* fluorinated m-HfO$_2$($\bar{1}$11) with 18.3 F/nm², reaction Hf* + 4 F* + 2 Ga(NMe2)3(g) → Hf vacancy + HfF2(NMe2)2(g) + 2 GaF(NMe2)2(g) at a top Hf atom (originally bonded to 6 F; already out on the surface, 6.3 Å from its lattice site), with surface reconstruction, 1.31 nm² surface cell: r²SCAN+rVV10 (remark: this method missed its lab check on which materials etch; the surface has many rebuilt forms, and lower ones may exist; the surface is metastable, as it has a lower form) overall energy of reaction per atom etched 3.38 eV
* fluorinated rutile SnO$_2$(110) (9.3 F/nm²), reaction Sn* + 4 F* + 2 NH3(g) → Sn vacancy + SnF4(NH3)2(g) at a top Sn atom (originally bonded to 5 O and 1 F), 1.29 nm² slab cell: RPBE//r²SCAN+rVV10 (remark: not checked against measurements; sensitive to the slab's thickness) overall energy of reaction per atom etched 1.02 eV
* GaF$_3$(01$\bar{1}$2) surface at a six-coordinate site, reaction Ga* + 3 F* + 3 Hhfac(g) → Ga vacancy + Ga(hfac)3(g) + 3 HF(g) at a top Ga atom (originally bonded to 6 F), 2.01 nm² slab cell: r²SCAN+rVV10 (remark: this method missed its lab check on which materials etch) overall energy of reaction per atom etched 3.07 eV